compound	system	theory	remark	result
non-crystalline SiO2	reaction Si-O + HF → Si-F + H-O of one molecule with one Si-O bond, final state, one representative site with initial d(Si–O) = 1.63 Å and ∠Si–O–Si = 128°, attacked Si neighbors 4 O, leaving O neighbors 2 Si	r2SCAN+rVV10	a learned potential made the glass	r(Si_attacked–O_leaving) 2.47 angstrom; separation between the Si under attack and the incoming molecule's F 1.61 angstrom; internuclear distance r from the transferred H to the F of the attacking molecule 2.45 angstrom; distance between the leaving O and the transferred H 0.97 angstrom
non-crystalline Si2N2O	reaction Si-O + HBr → Si-Br + H-O of one molecule with one Si-O bond, pre-reaction complex at one representative 1.64 Å Si–O bond, attacked Si coordinated by 1 O and 3 N, leaving O by 2 Si, Si–O–Si angle 126°	r2SCAN+rVV10	a learned potential made the glass	r(Si_attacked–O_leaving) 1.63 angstrom; separation between the Si under attack and the incoming molecule's Br 3.95 angstrom; internuclear distance r from the transferred H to the Br of the attacking molecule 1.43 angstrom; distance between the leaving O and the transferred H 3.99 angstrom
a-SiO2 with OH:Si = 1:6 (Si36O75H6 cell)	reaction Si-OH + HCl → Si-Cl + H2O of one molecule with one Si-OH bond, at one 1.61 Å bond picked for a low transition state, with the attacked Si bonded to 4 O, and the leaving O to 1 H and 1 Si at an angle of 125° to the bond, with the molecule beside it, before it reacts	r2SCAN+rVV10	the glass is a bond-switching model	r(Si_attacked–O_leaving) 1.61 angstrom; separation between the Si under attack and the incoming molecule's Cl 4.49 angstrom; internuclear distance r from the transferred H to the Cl of the attacking molecule 1.29 angstrom; distance between the leaving O and the transferred H 3.65 angstrom
methylated silica glass (SiCOH) with three Si atoms per methyl group (simulation cell Si30C10O55H30)	reaction Si-O + H2 → Si-H + H-O of one molecule with one Si-O bond, at one 1.63 Å bond picked for a low product, with the attacked Si bonded to 3 O and 1 C, and the leaving O to 2 Si at an angle of 145° to the bond, in the product	r2SCAN+rVV10	the glass is a bond-switching model	r(Si_attacked–O_leaving) 4.19 angstrom; separation between the Si under attack and the incoming molecule's attacking H 1.48 angstrom; distance d(H–H) between the molecule's attacking atom and the atom being transferred 3.61 angstrom; distance between the leaving O and the transferred H 0.97 angstrom
borosilicate glass with four B to 15 Si (modelled as Si30B8O72)	reaction Si-O + H2O → Si-OH + H-O of one molecule with one Si-O bond, at one 1.63 Å bond picked as typical, with the attacked Si bonded to 4 O, and the leaving O to 2 Si at an angle of 124° to the bond, with the molecule beside it, before it reacts	r2SCAN+rVV10	the glass is a bond-switching model	r(Si_attacked–O_leaving) 1.63 angstrom; separation between the Si under attack and the incoming molecule's O 4.68 angstrom; internuclear distance r from the transferred H to the O of the attacking molecule 0.97 angstrom; distance between the leaving O and the transferred H 4.63 angstrom
organosilica glass (SiCOH) with Si:CH3 = 3:2 (model composition Si27C18O45H54)	reaction Si-O + HCl → Si-Cl + H-O of one molecule with one Si-O bond, selected typical bond: 1.62 Å, target Si coordination: 3 O and 1 C, leaving O coordination: 2 Si, bond angle at that O: 150°, reported for the transition state	r2SCAN+rVV10	the glass is a bond-switching model	r(Si_attacked–O_leaving) 2.01 angstrom; separation between the Si under attack and the incoming molecule's Cl 2.25 angstrom; internuclear distance r from the transferred H to the Cl of the attacking molecule 2.31 angstrom; distance between the leaving O and the transferred H 0.98 angstrom
non-crystalline Y2Si2O7	reaction Si-O + H2O → Si-OH + H-O of one molecule with one Si-O bond, at one 1.64 Å bond picked as typical, with the attacked Si bonded to 4 O, and the leaving O to 1 Si and 2 Y at angles of 97° and 124° to the bond, in the product	r2SCAN+rVV10	a learned potential made the glass; other bonds change too	r(Si_attacked–O_leaving) 3.47 angstrom; separation between the Si under attack and the incoming molecule's O 1.80 angstrom; internuclear distance r from the transferred H to the O of the attacking molecule 2.78 angstrom; distance between the leaving O and the transferred H 1.02 angstrom
PSG with a 1:8 P:Si atomic ratio (modeled as Si32P4O74)	reaction Si-O + HBr → Si-Br + H-O of one molecule with one Si-O bond, final state, one representative site with initial d(Si–O) = 1.61 Å and ∠Si–O–Si = 158°, attacked Si neighbors 4 O, leaving O neighbors 2 Si	r2SCAN+rVV10	the glass is a bond-switching model	r(Si_attacked–O_leaving) 3.53 angstrom; separation between the Si under attack and the incoming molecule's Br 2.17 angstrom; internuclear distance r from the transferred H to the Br of the attacking molecule 3.28 angstrom; distance between the leaving O and the transferred H 0.97 angstrom
non-crystalline ZrSiO4	reaction Si-O + H2O → Si-OH + H-O of one molecule with one Si-O bond, at one 1.67 Å bond picked as typical, with the attacked Si bonded to 4 O, and the leaving O to 1 Si and 2 Zr at angles of 126° and 129° to the bond, in the product	r2SCAN+rVV10	a learned potential made the glass; other bonds change too; the attacked bond doesn't fully break	r(Si_attacked–O_leaving) 1.78 angstrom; separation between the Si under attack and the incoming molecule's O 1.75 angstrom; internuclear distance r from the transferred H to the O of the attacking molecule 2.74 angstrom; distance between the leaving O and the transferred H 0.98 angstrom
amorphous Si4O5N2	reaction Si-O + HF → Si-F + H-O of one molecule with one Si-O bond, at one 1.61 Å bond picked as typical, with the attacked Si bonded to 2 O and 2 N, and the leaving O to 2 Si at an angle of 167° to the bond, with the molecule beside it, before it reacts	r2SCAN+rVV10	a learned potential made the glass	r(Si_attacked–O_leaving) 1.62 angstrom; separation between the Si under attack and the incoming molecule's F 2.74 angstrom; internuclear distance r from the transferred H to the F of the attacking molecule 0.96 angstrom; distance between the leaving O and the transferred H 4.78 angstrom
amorphous carbon-doped silicon oxide (SiCOH) with a methyl/Si molar ratio of unity (represented by Si22C22O33H66)	reaction Si-O + HCl → Si-Cl + H-O of one molecule with one Si-O bond, selected typical bond: 1.61 Å, target Si coordination: 3 O and 1 C, leaving O coordination: 2 Si, bond angle at that O: 149°, reported for the transition state	r2SCAN+rVV10	the glass is a bond-switching model	r(Si_attacked–O_leaving) 1.97 angstrom; separation between the Si under attack and the incoming molecule's Cl 2.25 angstrom; internuclear distance r from the transferred H to the Cl of the attacking molecule 2.13 angstrom; distance between the leaving O and the transferred H 0.98 angstrom
Si32C16O48H32 model of organosilicate glass (SiCOH) in which one bridge in four is CH2	reaction Si-O + HCl → Si-Cl + H-O of one molecule with one Si-O bond, with the unreacted molecule next to a single site chosen for low TS energy (bond length 1.63 Å, attacked Si bound to 3 O and 1 C, leaving O bound to 2 Si at 130° to the bond)	r2SCAN+rVV10	the glass is a bond-switching model	r(Si_attacked–O_leaving) 1.63 angstrom; separation between the Si under attack and the incoming molecule's Cl 5.65 angstrom; internuclear distance r from the transferred H to the Cl of the attacking molecule 1.31 angstrom; distance between the leaving O and the transferred H 4.89 angstrom